DFT results

LaUAs2 (#123) was studied in HSE06, where its magnetic moment equals 0.71 μB per atom.
Within PBEsol, Ba2Sr2O3 (#35) is found to have a formation energy of -2.21 eV per atom.
Within PBEsol+DMFT, NbCoP (#62) is found to have a largest lasting moment of a d shell in the paramagnet of 0.154 μB, a largest instantaneous moment of a d shell of 1.720 μB and a mass enhancement of the quasiparticles of 1.256.
A sheet of CuTeSeCl (#14) (1 layer) was studied in r2SCAN+D4, where its electron affinity equals 4.26 eV.
Within r2SCAN, the Ba2Ca2SbBiS(100) surface (#107) (5.2 Å film) is found to have an ionization energy of 3.15 eV.
Within HSE06, Pt2GeSi2 (#11) is found to have a calculated band gap of 0.00 eV.
Within BEEF-vdW, indium-site cadmium (CdIn) (site 3 of 3) in NiIn6 (#123) (1 in 24) is found to have a density of states within about 0.4 eV of the Fermi level of 0.490 states/eV per atom.
Within r2SCAN+rVV10, the Ta2RuNiSi2(11-20) surface (#160) (10.2 Å film) is found to have an electron affinity of 4.42 eV.